DFT results

According to r²SCAN, YbAgInGa [Pnma] (no spin) has a formation enthalpy of -0.4 eV/atom.

According to HSEsol, palmierite-type Sr₃V₂O₈ has a formation enthalpy of -3.0 eV/atom.

At the HSE level, trigonal LuAgS₂ [#156] shows a formation enthalpy of -1.5 eV/atom.

At the r2SCAN+U level, tetragonal Ca₁₀NiCr₉O₄₀ [#119] shows a formation enthalpy of -2.3 eV/atom.

According to r²SCAN, hexagonal Fe₃Sn has a formation enthalpy of 0.1 eV/atom.

At the r2SCAN+rVV10 level, Sr11YTi8O28 [Cm] shows a formation enthalpy of -3.5 eV/atom.

At the r²SCAN level, tetragonal Cu₁₁Au₇Si₂ [#123] shows a formation enthalpy of 0.0 eV/atom.

At the r²SCAN level, monoclinic LaYV₂O₆ [#11] shows a formation enthalpy of -3.3 eV/atom.

According to r²SCAN, trigonal Ho₃YBe₄Si₄ [#164] has a formation enthalpy of -0.7 eV/atom.

According to r²SCAN, monoclinic NH₄SmI₄ [#13] has a formation enthalpy of -0.9 eV/atom.

At the r2SCAN+rVV10 level, orthorhombic Ba₁₃B₆₆ [#38] shows a formation enthalpy of -0.5 eV/atom.

According to r2SCAN+rVV10, monoclinic Sr₄GeTe₂ [#9] has a formation enthalpy of -1.4 eV/atom.

At the r²SCAN level, Ti3TaO3N [P4mm] shows a formation enthalpy of -2.2 eV/atom.

According to r2SCAN+U, rhombohedral CuCoAl₂O₆ [#146] has a formation enthalpy of -2.1 eV/atom.

At the r²SCAN level, orthorhombic Pd₃SnGeSb [#62] shows a formation enthalpy of -0.4 eV/atom.

At the r²SCAN level, monoclinic Ca₂YTh₃Sb₆ [#15] shows a formation enthalpy of -1.2 eV/atom.

According to r²SCAN, triclinic Bi₂Sb₃As₃O₁₂ [#2] has a formation enthalpy of -1.3 eV/atom.

At the r²SCAN level, Be4SeS3 [Pmn21] shows a formation enthalpy of -1.1 eV/atom.

According to r²SCAN, Ca2Gd4Al7Si3O23N [C2] has a formation enthalpy of -3.3 eV/atom.

At the r2SCAN+rVV10 level, orthorhombic NaGaAlAsTe₂ [#25] shows a formation enthalpy of -0.6 eV/atom.

According to r²SCAN, cubic KBa₇Hf₄Ta₄O₂₄ [#215] has a formation enthalpy of -3.4 eV/atom.

According to r²SCAN, Ca2GeS4 [Pnma] has a formation enthalpy of -1.6 eV/atom.

At the r2SCAN+U level, triclinic Sr₁₆Co₇PdMo₈O₄₈ [#2] shows a formation enthalpy of -2.5 eV/atom.

At the r2SCAN+rVV10 level, Hg2InGa [I-42d] shows a formation enthalpy of 0.1 eV/atom.

According to r2SCAN+U, orthorhombic AlTi₃O₈ [#59] has a formation enthalpy of -3.1 eV/atom.

According to r²SCAN, hexagonal RbTa₂W₂N₅ [#187] has a formation enthalpy of -0.8 eV/atom.

At the GGA-PBEsol level, cubic Zn₈B₁₂O₂₅ [#215] shows a formation enthalpy of -2.1 eV/atom.

According to HSEsol, tetragonal Cu₁₆Hg₈ThSi₇Te₃₂ [#111] has a formation enthalpy of -0.2 eV/atom.

According to r2SCAN+rVV10, rhombohedral Sm₃AlO₆ [#148] has a formation enthalpy of -3.6 eV/atom.

According to r²SCAN, Na2NbSbO6 [R-3] has a formation enthalpy of -2.3 eV/atom.

Experiment gives BP (cubic, F-43m) a formation enthalpy of -29 kcal/mol (295 K, from violet phosphorus). According to r2SCAN+rVV10, tetragonal BP [#136] has a formation enthalpy of -0.3 eV/atom.

In experiments on BaTe (Fm-3m), the formation enthalpy is -269.6 kJ/mol, or -1.397 eV/atom. At the r2SCAN+rVV10 level, NaCl-type BaTe shows a formation enthalpy of -2.1 eV/atom.